First-principles data

According to r2SCAN meta-GGA, C6 N6 Na2 Ru1 Zn1 (Fm-3m, #225) has an enthalpy of formation of -0.09 eV/atom.
According to r2SCAN meta-GGA, Mo3 Si4 (I4/mmm, #139) has an enthalpy of formation of -0.41 eV/atom.
At the DFT-LDA level, ordered Cd0.2Hg0.8Te (R3m, #160) (remark: doubtful: it includes the strain energy of another functional's geometry) shows an enthalpy of formation of -0.14 eV/atom.
According to DFT-LDA, Ra2Fe4AsP3 (Amm2) has an enthalpy of formation of -0.84 eV/atom.
At the HSE06 hybrid DFT level, Si1 Ti1 V1 (P4/nmm, #129) (remark: doubtful: it includes the strain energy of another functional's geometry) shows an enthalpy of formation of -0.42 eV/atom.
At the DFT-LDA level, ordered ZnS0.25Te0.75 (R3m, #160) (remark: doubtful: it includes the strain energy of another functional's geometry) shows an enthalpy of formation of -0.31 eV/atom.
At the r2SCAN meta-GGA level, ordered GaAs0.2Sb0.8 (Imm2, #44) shows an enthalpy of formation of -0.26 eV/atom.
According to WC, Ag1 La2 Si1 (Fm-3m, #225) has an enthalpy of formation of -0.42 eV/atom.
According to rSCAN, Ir1 K1 Te2 (P-3m1, #164) (remark: doubtful: it includes the strain energy of another functional's geometry) has an enthalpy of formation of -0.65 eV/atom.
At the GGA-PBEsol level, Li2CdCl2Br2 (Cmmm) shows an enthalpy of formation of -1.47 eV/atom.
At the r2SCAN meta-GGA level, Ti2Ni5Pd (I4/mmm) shows an enthalpy of formation of -0.45 eV/atom.
According to PET-OMAD-S (machine-learned potential), Ga4AsP3 (P-43m) has an enthalpy of formation of -0.38 eV/atom.
According to r²SCAN+rVV10+SOC, Ag2 Au1 Zn1 (I4/mmm, #139) has an enthalpy of formation of -0.09 eV/atom.
At the optB86b-vdW level, Au2 Ba1 P2 (P21/m, #11) (remark: doubtful: it includes the strain energy of another functional's geometry) shows an enthalpy of formation of -0.53 eV/atom.
At the HSE06 hybrid DFT level, RuWO5 (Amm2) shows an enthalpy of formation of -1.49 eV/atom.
According to r2SCAN meta-GGA, Cd3 Hg4 Se2 Te5 (R3m, #160) has an enthalpy of formation of -0.38 eV/atom.